First-principles data

Mg2SnSiN4 (I-42m), under 8 GPa pressure; r²SCAN+D3(BJ); static permittivity 8.4
LaScS3 (Cmcm); DFT (r2SCAN); static permittivity 20.6
Sr2ThLi2Se5 (C2/m); DFT (r2SCAN); static permittivity 14.7
La2Tl2SSe3 (P3m1), on the lattice of Y2Tl2SSe3; DFT-PBEsol; static permittivity 19.3